Computed values

## Fe5Rh (space group C2/m)
r2SCAN + spin-orbit coupling results
magnetic anisotropy constant: 0.078 MJ/m³
magnetic anisotropy energy: 0.0072 meV per magnetic atom
magnetic anisotropy field: 0.084 T
bound on the energy product: 151 kJ/m³

## CrFe₁₄Zn (space group Cmmm, no. 65)
r2SCAN + spin-orbit coupling results
magnetic anisotropy constant: 0.50 MJ/m³
magnetic anisotropy energy: 0.039 meV per magnetic atom
magnetic anisotropy field: 0.61 T
magnetic hardness parameter: 0.39
bound on the energy product: 698 kJ/m³

## Mn₂ZnN (space group C2/m, no. 12)
r2SCAN + spin-orbit coupling results
magnetic anisotropy constant: 0.0065 MJ/m³
magnetic anisotropy energy: 0.0010 meV per magnetic atom

## Sc₅CoAu₄ (space group P4/mmm, no. 123)
r2SCAN + spin-orbit coupling results
magnetic anisotropy constant: -0.46 MJ/m³
magnetic anisotropy energy: -0.53 meV per magnetic atom

## Fe₂NbSe₃ (space group P2₁/m, no. 11)
r2SCAN + spin-orbit coupling results
magnetic anisotropy constant: 0.033 MJ/m³
magnetic anisotropy energy: 0.0085 meV per magnetic atom
magnetic anisotropy field: 0.18 T
magnetic hardness parameter: 0.44
bound on the energy product: 41 kJ/m³

## V₆PtAl₅ (space group Immm, no. 71)
r2SCAN + spin-orbit coupling results
magnetic anisotropy constant: 1.00 MJ/m³
magnetic anisotropy energy: 0.18 meV per magnetic atom

## HfCoRhPt (space group Pmmm)
r2SCAN + spin-orbit coupling results
magnetic anisotropy constant: 0.84 MJ/m³
magnetic anisotropy energy: 0.31 meV per magnetic atom
magnetic anisotropy field: 6.3 T
magnetic hardness parameter: 3.06
bound on the energy product: 22 kJ/m³

## Cr₂MnAl (space group Immm, no. 71)
r2SCAN + spin-orbit coupling results
magnetic anisotropy constant: 0.082 MJ/m³
magnetic anisotropy energy: 0.0094 meV per magnetic atom

## Mo₂NiPt₈ (space group C2/m, no. 12)
r2SCAN + spin-orbit coupling results
magnetic anisotropy constant: 0.079 MJ/m³
magnetic anisotropy energy: 0.081 meV per magnetic atom

## CrMnGaC (space group P63mc)
r2SCAN + spin-orbit coupling results
magnetic anisotropy constant: -0.19 MJ/m³
magnetic anisotropy energy: -0.027 meV per magnetic atom

## Nb2CoAu (space group P4/mmm)
r2SCAN + spin-orbit coupling results
magnetic anisotropy constant: 0.67 MJ/m³
magnetic anisotropy energy: 0.26 meV per magnetic atom

## V12FeGe3 (space group Pmmm)
r2SCAN + spin-orbit coupling results
magnetic anisotropy constant: 0.051 MJ/m³
magnetic anisotropy energy: 0.067 meV per magnetic atom

## LuFeTeO₆ (space group P-31c, no. 163)
r2SCAN + spin-orbit coupling results
magnetic anisotropy constant: 0.037 MJ/m³
magnetic anisotropy energy: 0.025 meV per magnetic atom

## CoRu₄Al₅ (space group P4/mmm, no. 123)
r2SCAN + spin-orbit coupling results
magnetic anisotropy constant: 0.061 MJ/m³
magnetic anisotropy energy: 0.049 meV per magnetic atom

## Ti₄CoRh (space group P4/mmm, no. 123)
r2SCAN + spin-orbit coupling results
magnetic anisotropy constant: -0.054 MJ/m³
magnetic anisotropy energy: -0.030 meV per magnetic atom

## Zr₂Fe₂Ge₂C (space group C2/m, no. 12)
r2SCAN + spin-orbit coupling results
magnetic anisotropy constant: 0.11 MJ/m³
magnetic anisotropy energy: 0.036 meV per magnetic atom